Simulation summary

unsupported (10$\bar{1}$0) slab of corundum-type α-Ga$_2$O$_3$ (space group R$\bar{3}$c) containing 10 cation layers, H$_2$O adsorbed on both surfaces at 7 per 67 Å² each, indexed to lattice parameters 5.0, 5.0 and 13.4 Å
functional: r²SCAN+rVV10
remark: not checked against measurements; some molecules are loosely bound and turn easily; sensitive to the arrangement of H
mean bond length of O bound to 3 cations (at the face with the higher vacuum level): 1.96 Å
mean Bader charge of O bound to 3 cations (at the face with the higher vacuum level): -1.32 e
mean bond length of OH bound to 1 cation (at the face with the higher vacuum level): 1.91 Å
mean Bader charge of OH bound to 1 cation (at the face with the higher vacuum level): -0.66 e
mean bond length of OH bound to 2 cations (at the face with the higher vacuum level): 1.97 Å
mean Bader charge of OH bound to 2 cations (at the face with the higher vacuum level): -0.67 e